First-principles data

Q: What does r2SCAN give for CaCrH₅ (Pnma)?
A: The average electron effective mass is 2.60 m0.

Q: What does r2SCAN+rVV10 give for BiHg₄Se₂Cl₅ (P2₁/c)?
A: The average electron effective mass is 0.47 m0.

Task: estimate the r2SCAN+U+rVV10 result for TlMn₂Cl₅ (Cmcm).
Answer: average electron effective mass 4.40 m0

Q: What does r2SCAN+U give for CaTiO(PO4) (C2/c)?
A: The average electron effective mass is 2.00 m0.

Task: estimate the r2SCAN result for CaGeIrO₅ (C2/c).
Answer: average electron effective mass 0.51 m0

Q: What does r2SCAN+rVV10 give for CsRb₂LiO₂ (Pnnm)?
A: The average electron effective mass is 0.40 m0.

Q: What does r2SCAN+rVV10 give for Tl₂PtBrCl₃ (Amm2)?
A: The average electron effective mass is 0.71 m0.

Q: What does r2SCAN+rVV10 give for SrLaAsO (Pmc2₁)?
A: The average electron effective mass is 0.36 m0.

Task: estimate the r2SCAN+rVV10 result for RaEuCl₄ (P4/mmm).
Answer: average electron effective mass 0.49 m0

Task: estimate the r2SCAN result for TlPt₂S₃ (P-3m1).
Answer: average electron effective mass 0.47 m0

Task: estimate the r2SCAN+U result for Pb₂AcFeO₆ (R3).
Answer: average electron effective mass 1.00 m0

Task: estimate the r2SCAN result for CsRb₂K(TeO₃)₂ (P321).
Answer: average electron effective mass 1.20 m0

Task: estimate the r2SCAN+U+rVV10 result for FrWCl₆ (C2/c).
Answer: average electron effective mass 5.40 m0

Task: estimate the r2SCAN+rVV10 result for C₂₆H₂₈N₆O₄S₂ (P-1).
Answer: average electron effective mass 11.00 m0

Q: What does r2SCAN give for EuAl₄S₇ (Pmn2₁)?
A: The average electron effective mass is 0.62 m0.

Task: estimate the r2SCAN result for Cu2ZnO4 (Fd-3m).
Answer: average electron effective mass 0.58 m0